First-principles data

When the hydrogen-strontium pair (Hᵢ–Sr_Hf) in monoclinic HfO₂ [P2₁/c] (charge -1, atom: Sr with 7 O at 2.27 to 2.46 Å and 1 H at 2.76 Å, part of the defect) is calculated with r²SCAN ΔSCF (remark: such values missed their lab check, which had only other elements), the Sr 3d XPS chemical shift vs. Sr on the Hf site (q = -2) is 0.41 eV, the initial-state component of the Sr 3d XPS chemical shift, referenced to strontium substituting for hafnium in the -2 charge state is 0.38 eV and the final-state screening term in ΔE_B(Sr 3d) relative to Sr_Hf(q = -2) is 0.03 eV.
When the strontium-strontium pair (Sr_Hf–Sr_Hf) in ordered Hf₀.₅Zr₀.₅O₂ [Pc] (polar orthorhombic phase, Hf and Zr in alternate (001) planes, charge -2, atom: Sr with 8 O at 2.23 to 2.73 Å, part of the defect) is calculated with HSE06 ΔSCF on r²SCAN geometries (remark: such values missed their lab check, which had only other elements), the Sr 3d XPS chemical shift vs. Sr on the Hf site (q = -2) is 0.11 eV.
When the strontium-nitrogen pair (Sr_Zr–N_O) in monoclinic ZrO₂ (charge -1, on the O site with 3 Zr at 2.05 to 2.16 Å, atom: Sr with 6 O at 2.29 to 2.64 Å and 1 N at 2.68 Å, part of the defect) is calculated with r²SCAN ΔSCF (remark: such values missed their lab check, which had only other elements), the Sr 3d XPS chemical shift vs. Sr on the Zr site (q = -2) is 1.25 eV, the initial-state component of the Sr 3d XPS chemical shift, referenced to strontium substituting for zirconium in the -2 charge state is 1.23 eV and the final-state screening term in ΔE_B(Sr 3d) relative to Sr_Zr(q = -2) is 0.02 eV.